Calculated properties

formula & space group & case & theory & remark & result \\
\hline
low quartz (SiO2) & - & B-As pair (BSi–AsSi), charge +1, spin 1/2, about C1 symmetry, nucleus: O with 1 B at 1.45 Å and 1 Si at 1.65 Å, 2.2 Å from the atom with the most spin & r²SCAN on HSE06 geometries & HSE06, which gave the structure, may spread the hole too far & oxygen-17 quadrupole coupling constant (QCC) 7.96 MHz; atomic spin population (Voronoi partitioning) 0.368 electrons \\
monoclinic HfO2 & P21/c & Mg on Hf's site, charge -1, spin 1/2, about C1 symmetry, nucleus: O with 3 Hf at 2.04 to 2.18 Å, 2.71 Å from the atom with the most spin & DD-PBE0 on HSE06 geometries & this charge is never the stable one; the sign means little, as η is near 1 & oxygen-17 quadrupole coupling constant (QCC) 1.31 MHz \\
corundum (Al2O3) & - & vacancy-vacancy pair (VO–VO), charge -1, spin 1/2, about Ci symmetry, nucleus: O with 4 Al at 1.85 to 2.01 Å, 3.2 Å from the atom with the most spin, mean of 2 alike & r²SCAN on HSE06 geometries & - & oxygen-17 quadrupole coupling constant (QCC) 2.34 MHz; atomic spin population (Voronoi partitioning) 0.029 electrons \\
InGaZnO4 & P2/m, #10 & F-Mg pair (F_{i}–Mg_{Zn}), Ga and Zn ordered in rows, charge 0, spin 1/2, about C1 symmetry, nucleus: O with 1 Ga at 1.81 Å, 1 Zn at 2.08 Å and 1 Mg at 2.18 Å, with the most spin & r²SCAN on HSE06 geometries & a lower, rearranged state exists & oxygen-17 quadrupole coupling constant (QCC) -8.52 MHz; atomic spin population (Voronoi partitioning) 0.576 electrons \\
monoclinic ZrO2 & - & substitutional Cl impurity at the O site (ClO), charge 0, spin 1/2, on the O site with 3 Zr at a mean 2.09 Å, about C1 symmetry, nucleus: O with 4 Zr at 2.10 to 2.30 Å, 2.1 Å from the atom with the most spin & r²SCAN on HSE06 geometries & - & oxygen-17 quadrupole coupling constant (QCC) -0.39 MHz; atomic spin population (Voronoi partitioning) 0.067 electrons \\